Computed values

With LDA, we obtain for the AbA/CaC/AcA polytype of 3-layer WS2 (anion positions in capital letters, lowest atomic plane first) (remark: not checked against measurements) a site-averaged electrostatic potential difference φ_2 − φ_1 (layers indexed bottom to top) of 89.8 mV and a site-averaged electrostatic potential difference φ_3 − φ_2 (layers indexed bottom to top) of -12.2 mV.
Calculations on Ti-substituted Pbca HfO2 (antipolar orthorhombic), Ti/(all cations) = 9.38% (unstressed, disorder represented by a single Hf29Ti3O64 quasirandom cell) with r²SCAN (remark: not checked against measurements) yield a shortest pseudocubic lattice parameter of 4.977 Å, an intermediate-length cell edge in the pseudocubic setting of 5.041 Å and a longest pseudocubic lattice parameter of 5.206 Å.
Calculations on an O vacancy in amorphous In-Ga-Zn oxide (In:Ga:Zn = 1:1:2) with DD-PBE0 (remark: a learned potential made the glass; not checked against measurements; some of its traps are shallow in r2SCAN, and may ionise in a larger cell) yield a transition energy E(+2/0), standard deviation over sites of 0.29 eV, a σ of ε(+2/0) over sites, after any downhill hop at each charge of 0.35 eV and a σ of the (+2/0) transition level over sites, same site for both charge states of 0.27 eV.
With r²SCAN, we obtain for an O atom (bonded to 3 Ga; 3.10 Å from the defect) at an O vacancy (charge 0; the missing O was bonded to 3 Ga; nearest metals Ga at 1.5 Å, Ga at 1.7 Å, Ga at 2.5 Å, In at 3.0 Å and Ga at 3.3 Å) in a-InGaO (In:Ga = 1:1) (remark: not checked against measurements; a learned potential made the glass; with the core hole its sign may differ) an initial-state O 1s core-level shift (CLS) from the mean O binding energy in the defect-free film of 0.10 eV and an initial-state O 1s core-level shift (CLS) from the same atom's binding energy in the pristine structure of -0.37 eV.
With GGA-PBEsol, we obtain for zinc blende ZnO with Cd on 41.7% of the cation sites (stress-free, one quasi-random Zn28Cd20O48 cell) (remark: not checked against measurements) an a-axis lattice parameter of 4.749 Å.
With rev-vdW-DF2 on r²SCAN+rVV10 geometries, we obtain for one H2O molecule in low-k organosilicate glass (SiCOH) with a 2:3 CH3:Si ratio (Si27C18O45H54 supercell) (remark: not checked against measurements; the glass is a bond-switching model; in some cells a lower path may be missing, or the top is approximate, as no saddle converged) an activation energy for permeation, from the gas phase to the top of the easiest path through the glass (median of 5 cells) of -0.06 eV and a median Ea for diffusion (highest transition state on the easiest route through the glass vs. the most stable site, n = 5 cells) of 0.36 eV.
Calculations on a C atom (bonded to 3 H and Al; C-Al 1.94 Å) of intact adsorbed AlMe2(OiPr) on surface of dried amorphous SiO2, with exposed Si atoms under strain and 1.4 free OH per square nanometre (areal coverage of 0.69 per square nanometer) with HSE06 ΔSCF on r²SCAN+rVV10 geometries (remark: not checked against measurements; one small patch, and a learned potential made the glass; the surface is metastable, as it has a lower form; at best metastable, as a reacted form is lower) yield a C 1s binding energy shift relative to C bonded to 3 H and Al in gas-phase AlMe2(OiPr) of -0.75 eV.
With HSE06 on r²SCAN geometries, we obtain for an In atom (with a share of the trapped electrons; neighbours O at 2.15, 2.18, 2.31 and 2.35 Å; nearest metal Zn at 2.64 Å; 2.8 Å from the defect) at interstitial H (charge -1; as a hydroxyl; nearest metals Ga at 2.5 Å, In at 2.8 Å, Zn at 3.1 Å, Ga at 3.2 Å and Zn at 5.4 Å) in reduced-density amorphous InGaZnO4 (ρ = 5.24 g cm⁻³) (remark: such values missed their lab check, which had only other elements; a learned potential made the glass; it may ionize in a larger cell; metals trap two of the electrons, and in HSE06 such forms are almost never as stable as charge +1; includes a lasting rearrangement of the glass) a QCC C_Q for In-115 of 294 MHz and a quadrupolar asymmetry parameter ηQ of 0.77.
With ωB97M-V without VV10//ωB97X-D3(BJ), we obtain for gaseous ZrCl2(OH) (name: dichloro(hydroxo)zirconium) a permanent dipole moment of 2.95 D.
With r²SCAN+rVV10//rev-vdW-DF2, we obtain for the reaction HCO* → CH* + O* on Rh(211) (remark: the same calculation in rev-vdW-DF2 missed its lab check; the slab's lower magnetic state isn't used) an activation energy (Ea) relative to the adsorbed reactant state of 0.75 eV.
With DD-r²SCAN, we obtain for Hg on Zr's site in monoclinic ZrO2 [P21/c] (net spin 1 μB at charge +1 and 0 μB at charge 0, in a metastable form at charge +1) (remark: such values missed their lab check) a Franck–Condon shift dFC in charge state +1, from the geometry of charge state 0 of 0.89 eV, a Huang–Rhys S of the final charge state +1 after a vertical transition at the geometry of charge state 0 of 24, an effective phonon frequency ħΩ for charge state +1 in the +1/0 configuration coordinate diagram of 30 meV, a Franck–Condon shift dFC in charge state 0, from the geometry of charge state +1 of 1.02 eV, a Huang–Rhys S of the final charge state 0 after a vertical transition at the geometry of charge state +1 of 28 and an effective phonon frequency ħΩ for charge state 0 in the +1/0 configuration coordinate diagram of 30 meV.
With r²SCAN+rVV10, we obtain for Al+P co-substituted Hf0.5Zr0.5O2 with the tetragonal P42/nmc structure (cation-site fractions: 9.38% Al, 9.38% P) (unstressed, disorder represented by a single Hf13Zr13Al3P3O64 quasirandom cell) (remark: the tetragonal cell is distorted, and is tetragonal only on average) a cell volume divided by the number of cation sites of 32.67 Å3.
With r²SCAN+rVV10, we obtain for the Co monomer on Ru(0001) with a quarter of the first-layer atoms replaced by Al (remark: not checked against measurements; the slab's magnetism may be an artefact; the added element's arrangement is assumed) a ΔE_hop, easy direction of 0.483 eV.
Calculations on a Zn atom (bonded to 4 O; 3.50 Å from the defect) at an O vacancy (charge +2; the missing O was bonded to 2 In, 1 Ga and 1 Zn; nearest metals Zn at 2.2 Å, Ga at 2.4 Å, In at 2.4 Å, In at 2.6 Å and Zn at 3.5 Å) in amorphous In-Ga-Zn-O (In:Ga:Zn = 2:1:1) with LAK on r²SCAN geometries (remark: such values missed their lab check; a learned potential made the glass) yield a nuclear quadrupole coupling constant C_Q of ⁶⁷Zn of 20.4 MHz.
With PBEsol ΔSCF on HSE06 geometries, we obtain for an O atom (bonded to 1 Si at 1.64 Å and 1 Hf at 1.96 Å with an angle of 127°; 2.0 Å into the amorphous SiO2 from the SiO2/Hf0.5Zr0.5O2 interface nearest the channel's upper face) in a stack of film of Hf0.5Zr0.5O2 on SiO2-covered Si(001) (remark: atoms' shifts narrowly missed their lab check; one small model of the interface; a final state kept from drawing electrons into an empty level) an O 1s binding energy shift with respect to the average peak position within the amorphous SiO2 on the upper surface of the channel of -0.73 eV, an initial-state term of the O 1s XPS chemical shift, measured from the mean peak position within the amorphous SiO2 layer on the upper channel surface of -0.18 eV and a final-state contribution to the O 1s core-level shift relative to the mean line inside the amorphous SiO2 on the upper face of the channel of -0.55 eV.
Calculations on an O atom (neighbours Ga at 1.88 Å (which has 4 O), Zn at 2.17 Å (4 O), In at 2.20 Å (6 O), In at 2.23 Å (5 O); 2.69 Å from the defect) at an O vacancy (charge +2; the missing O was bonded to 3 In and 1 Ga; nearest metals Ga at 2.1 Å, In at 2.5 Å, In at 2.5 Å, In at 2.7 Å and In at 3.3 Å) in amorphous In-Ga-Zn-O (In:Ga:Zn = 3:1:1) with HSE06 on r²SCAN geometries (remark: such values missed their lab check; a learned potential made the glass) yield a ¹⁷O quadrupole coupling constant (C_Q) of -2.78 MHz and a quadrupolar asymmetry parameter ηQ of 0.67.